| compound | symmetry | case | method | remark | result |
|---|---|---|---|---|---|
| Sn5SSe2Te2 | R3m | - | DFT-r2SCAN | - | elastic constant C44 19.16 GPa; Poisson's ratio (Hill average) 0.274; longitudinal speed of sound in a polycrystal 3.018 km/s; transverse speed of sound in a polycrystal 1.684 km/s; elastic Debye temperature 181.2 K |
| Ti2CuAl3 | R-3m | - | EAM (force field) | doubtful: it relaxed to a cell whose proportions differ from the given one's by over 8% | elastic constant C44 25.97 GPa; Poisson's ratio (Hill average) 0.337; longitudinal speed of sound in a polycrystal 4.952 km/s; transverse speed of sound in a polycrystal 2.456 km/s; elastic Debye temperature 324.6 K |
| HfSnSe | P4/nmm | - | DFT-PBEsol | - | elastic constant C44 41.43 GPa; Poisson's ratio (Hill average) 0.280; longitudinal speed of sound in a polycrystal 4.298 km/s; transverse speed of sound in a polycrystal 2.375 km/s; elastic Debye temperature 285.5 K |
| SrLaZn2Ga2 | P-3m1 | - | SevenNet-l3i5 (machine-learned potential) | - | elastic constant C44 15.29 GPa; Poisson's ratio (Hill average) 0.329; longitudinal speed of sound in a polycrystal 3.438 km/s; transverse speed of sound in a polycrystal 1.734 km/s; elastic Debye temperature 198.9 K |
| Na2Mg2SbAs | P4/nmm | 2 + 2 superlattice | PET-OMat-S (machine-learned potential) | - | elastic constant C44 14.33 GPa; Poisson's ratio (Hill average) 0.251; longitudinal speed of sound in a polycrystal 4.053 km/s; transverse speed of sound in a polycrystal 2.336 km/s; elastic Debye temperature 261.7 K |
| KAuS2 | P4/mbm | - | PET-OMat-S (machine-learned potential) | - | elastic constant C44 4.42 GPa; Poisson's ratio (Hill average) 0.328; longitudinal speed of sound in a polycrystal 2.870 km/s; transverse speed of sound in a polycrystal 1.452 km/s; elastic Debye temperature 163.6 K |
| Zr4GaSnC2 | P-6m2 | - | PET-OMAD-S (machine-learned potential) | - | elastic constant C44 82.45 GPa; Poisson's ratio (Hill average) 0.236; longitudinal speed of sound in a polycrystal 5.695 km/s; transverse speed of sound in a polycrystal 3.348 km/s; elastic Debye temperature 429.2 K |
| BaCu2Si | R-3m | - | MACE-MPA-0 (machine-learned potential) | - | elastic constant C44 13.37 GPa; Poisson's ratio (Hill average) 0.281; longitudinal speed of sound in a polycrystal 4.151 km/s; transverse speed of sound in a polycrystal 2.293 km/s; elastic Debye temperature 271.1 K |
| TiHf2CN2 | I4mm | - | PET-OMAD-S (machine-learned potential) | - | elastic constant C44 133.3 GPa; Poisson's ratio (Hill average) 0.225; longitudinal speed of sound in a polycrystal 6.481 km/s; transverse speed of sound in a polycrystal 3.859 km/s; elastic Debye temperature 571.1 K |
| Ga2AlBAs4 | P-42m | - | GFN1-xTB (tight binding) | - | elastic constant C44 42.72 GPa; Poisson's ratio (Hill average) 0.291; Vickers hardness (empirical estimate) 5.302 GPa; longitudinal speed of sound in a polycrystal 4.953 km/s; transverse speed of sound in a polycrystal 2.688 km/s; elastic Debye temperature 326.9 K |
| InAl4P4N | R3m | - | PET-MAD-S 1.6+D3(BJ) (machine-learned potential) | - | elastic constant C44 39.77 GPa; Poisson's ratio (Hill average) 0.316; Vickers hardness (empirical estimate) 5.754 GPa; longitudinal speed of sound in a polycrystal 6.717 km/s; transverse speed of sound in a polycrystal 3.484 km/s; elastic Debye temperature 434.5 K |
| Ba2InO4 | I4/mmm | - | DFT-PBEsol | - | elastic constant C44 39.20 GPa; Poisson's ratio (Hill average) 0.300; longitudinal speed of sound in a polycrystal 4.848 km/s; transverse speed of sound in a polycrystal 2.593 km/s; elastic Debye temperature 338.2 K |
| ScGa3Al4N8 | P3m1 | - | PET-MAD-S 1.6 (machine-learned potential) | - | elastic constant C44 68.28 GPa; Poisson's ratio (Hill average) 0.285; longitudinal speed of sound in a polycrystal 8.504 km/s; transverse speed of sound in a polycrystal 4.662 km/s; elastic Debye temperature 690.4 K |
| ZnHfN2 | I-42d | - | PET-OMat-S (machine-learned potential) | - | elastic constant C44 62.83 GPa; Poisson's ratio (Hill average) 0.347; longitudinal speed of sound in a polycrystal 4.926 km/s; transverse speed of sound in a polycrystal 2.382 km/s; elastic Debye temperature 332.7 K |
| Hf4AuGeN2 | P-6m2 | - | MACE-MPA-0 (machine-learned potential) | - | elastic constant C44 67.36 GPa; Poisson's ratio (Hill average) 0.329; longitudinal speed of sound in a polycrystal 4.101 km/s; transverse speed of sound in a polycrystal 2.069 km/s; elastic Debye temperature 276.5 K |
| ordered In0.8Ga0.2P | R3m | - | PET-MAD-S 1.6 (machine-learned potential) | - | elastic constant C44 28.84 GPa; Poisson's ratio (Hill average) 0.288; Vickers hardness (empirical estimate) 4.967 GPa; longitudinal speed of sound in a polycrystal 4.894 km/s; transverse speed of sound in a polycrystal 2.671 km/s; elastic Debye temperature 304.8 K |
| CsBaCl3 | P4/mbm | - | PET-OMat-S+D3(BJ) (machine-learned potential) | - | elastic constant C44 5.69 GPa; highest zone-centre vibration of the computed cell 219.9 cm⁻¹; Poisson's ratio (Hill average) 0.327 |
| Cd6SSe2Te3 | P3m1 | - | PET-OMAD-S (machine-learned potential) | - | elastic constant C44 12.22 GPa; Poisson's ratio (Hill average) 0.360; longitudinal speed of sound in a polycrystal 3.366 km/s; transverse speed of sound in a polycrystal 1.576 km/s; elastic Debye temperature 169.0 K |
| Ta2Nb | I4/mmm | - | PET-OMAD-S (machine-learned potential) | - | elastic constant C44 21.38 GPa; Poisson's ratio (Hill average) 0.436; longitudinal speed of sound in a polycrystal 3.688 km/s; transverse speed of sound in a polycrystal 1.238 km/s; elastic Debye temperature 161.1 K |
| Zr3C2As | P63/mmc | - | PET-OMat-S (machine-learned potential) | - | elastic constant C44 134.9 GPa; Poisson's ratio (Hill average) 0.239; longitudinal speed of sound in a polycrystal 6.891 km/s; transverse speed of sound in a polycrystal 4.037 km/s; elastic Debye temperature 536.8 K |
| Zn7S5Te2 | R3m | - | PET-MAD-S 1.6 (machine-learned potential) | - | elastic constant C44 27.18 GPa; Poisson's ratio (Hill average) 0.292; longitudinal speed of sound in a polycrystal 4.753 km/s; transverse speed of sound in a polycrystal 2.578 km/s; elastic Debye temperature 305.6 K |
| CaHgI2 | R-3m | - | PET-OMat-S (machine-learned potential) | - | elastic constant C44 0.68 GPa; Poisson's ratio (Hill average) 0.256; longitudinal speed of sound in a polycrystal 1.347 km/s; transverse speed of sound in a polycrystal 0.772 km/s; elastic Debye temperature 69.93 K |
| Sc2InTe | R3m | - | MACE-MPA-0 (machine-learned potential) | - | elastic constant C44 42.11 GPa; Poisson's ratio (Hill average) 0.295; longitudinal speed of sound in a polycrystal 4.127 km/s; transverse speed of sound in a polycrystal 2.226 km/s; elastic Debye temperature 251.5 K |
| Hg3Zn3Se5Te | P3m1 | - | DFT-PBEsol | - | elastic constant C44 15.84 GPa; Poisson's ratio (Hill average) 0.348; longitudinal speed of sound in a polycrystal 3.356 km/s; transverse speed of sound in a polycrystal 1.619 km/s; elastic Debye temperature 181.8 K |